ωB97M-V/SMD//B3LYP-D4 run on intermediate in the aqueous cleavage of the Ga-O bond of Ga(OH)2(H2O)-OGa(OH)2(H2O) (a cluster model of Ga2O3) by acetic acid, 3 further explicit waters, etchant at 1 mol/L, a path on which the metal first binds the new group; at this point: with the bond whole and a new group other than water on the metal finished: Ga-O Wiberg bond order (bond to the leaving group) = 0.45